Computed values

Calculations on a Ga atom (bonded to 4 O at 1.83 to 1.87 Å) (the lower in coupling of 2 such) in Ga-Zn-O in the amorphous phase (Ga:Zn at. ratio 2:1) (melt-quench model no. 3, without defects) with r2SCAN (remark: such values missed their lab check; a learned potential made the glass) yield a quadrupole coupling C_Q of ⁷¹Ga of -16.1 MHz and a field-gradient asymmetry η of 0.50. Calculations on a kink in a ledge lying along [1-10] on the (110) surface plane of Ir (#225) (unreconstructed, from vicinal (10 11 -2), kink spacing 10.8 Å, terrace width 10.1 Å, averaged over Ir atoms with coordination number 9 (cutoff 3.25 Å)) with PBEsol yield an outward displacement from the bulk site (normal to the vicinal surface) of -0.06 Å, a mean change in its bond lengths from the bulk of -1.5 % and a centre of its occupied d states (relative to the Fermi level) of -3.35 eV. With ωB97X-D3(BJ), we obtain for an intermediate in the gas-phase ligand-exchange reaction Pt(CH₂CHCH₂)₂ + AlH₃ → PtH(CH₂CHCH₂) + AlH₂(CH₂CHCH₂) (on the singlet surface, new bonds made with the old ones still present) a Pt-C distance (bond that the reaction breaks) of 2.20 Å, a Pt-C Mayer bond order (bond that the reaction breaks) of 0.92, a Al-H distance (bond that the reaction breaks) of 1.94 Å, a Al-H Mayer bond order (bond that the reaction breaks) of 0.32, a Pt-H distance (bond that the reaction forms) of 1.64 Å and a Pt-H Mayer bond order (bond that the reaction forms) of 0.64. Calculations on solid Os(C10H22N2)O2 (C10H22N2 has SMILES CC(C)(C)[N-]CC[N-]C(C)(C)C) (molecular crystal, space group Pbcn, 4 formula units per primitive cell) with r2SCAN+rVV10//rev-vdW-DF2 (remark: the same calculation in rev-vdW-DF2 missed its lab check on differences between like compounds; melting and decomposition are ignored) yield a log10 of the vapor pressure in Pa (25 °C) of -4.8, a log10 of the vapor pressure in Pa (100 °C) of -0.6, a log10 of the vapor pressure in Pa (150 °C) of 1.4, a log10 of the vapor pressure in Pa (200 °C) of 3.0 and a sublimation temperature at a vapor pressure of 1 Torr of 445 K. Calculations on a nitrogen-on-oxygen substitution adjacent to a scandium-on-hafnium substitution in HfZrO₄ (#7) (polar orthorhombic phase, Hf and Zr in alternate (001) planes, charge +1, spin 1/2, on the O site with 2 Hf and 1 Zr at a mean 2.11 Å, about C1 symmetry, nucleus: Sc with 6 O at 2.00 to 2.27 Å and 1 N at 2.08 Å, part of the defect, 2.08 Å from the atom with the most spin) with HSE06 (remark: not checked against measurements) yield a quadrupole coupling eQVzz/h of ⁴⁵Sc of 24.3 MHz and a field-gradient asymmetry η of 0.38. Calculations on a technetium-on-titanium substitution in rutile TiO₂ (#136) (spin state with total moment 1 μB for defect charge +2 and 2 μB for defect charge +1) with r2SCAN (remark: depends on the cell's size; the host also self-traps holes; from an extrapolated curve; such barriers missed their lab check, and real ones can be far lower) yield a classical capture barrier from the configuration-coordinate curves (hole capture at charge +1) of 0.02 eV. With HSE06, we obtain for the zinc–vacancy pair moving on the aluminum sublattice in θ-Al₂O₃ (path: the lowest for long-range travel along one line, charge -4) (remark: the pair may not be bound; not checked against measurements) a migration barrier of 2.34 eV. Calculations on Pmc21 MgZnO₂ doped with 2.6×10^21 cm^-3 Sb on Zn sites (12.5% substitution) (ordered alloy host, neutral periodic dopants, undoped r2SCAN lattice kept, Wyckoff site symmetry m, no SOC) with LAK on r2SCAN geometries (remark: not checked against measurements; the host is distorted throughout the cell; another form is close in energy, and other methods may prefer it) yield a mean energy of the majority-spin Sb p level in the conduction band (above the valence band edge) of 5.04 eV, a bottom of the majority-spin Sb p level in the conduction band (above the valence band edge) of 4.17 eV, a top of the majority-spin Sb p level in the conduction band (above the valence band edge) of 6.44 eV, a filling of the majority-spin Sb p level in the conduction band of 0.0 % and a share on Sb of the majority-spin Sb p level in the conduction band of 42 %. With r2SCAN, we obtain for interstitial iodine in TiAl₃ (#139) (ground-state site, kick-out geometry with I on the Al site, I neighbors: 4 Ti and 8 Al, matrix Al shifted off-lattice) (remark: rough, from a coarse k-mesh) a relaxation volume of 31.1 Å³. Calculations on a magnesium-on-silicon substitution adjacent to an oxygen vacancy in quartz (SiO₂) (#154) (spin state with total moment 1 μB for defect charge +1 and 0 μB for defect charge 0) with HISS (remark: such values missed their lab check) yield a vertical emission energy if radiative (electron capture at charge +1) of 5.30 eV, a vertical photoionization energy (electron release from charge 0) of 8.33 eV, a vertical emission energy if radiative (hole capture at charge 0) of 0.64 eV and a vertical photoionization energy (hole release from charge +1) of 3.67 eV. With r2SCAN, we obtain for a C dangling bond (backed by three Si) with B in place of the C near the interface of SiO2 on the polar faces of 4H-SiC (1.0 Å into the 4H-SiC from interface 2, the C face, (000-1), of 4H-SiC against SiO2) (remark: one site in one model; the same calculation in HSE06 missed its lab check) a transition level above valence band of 4H-SiC (+1/0) of 0.01 eV and a transition level above valence band of 4H-SiC (0/-1) of 1.70 eV. Calculations on WC (P-6m2) (WC-type structure, under a constant hydrostatic pressure of 8 GPa, in tension along [2-1-10], other stresses relaxed, stress and strain counted from the hydrostatic state) with r2SCAN yield a strain enthalpy (at 30% tensile strain) of 931.9 meV/atom.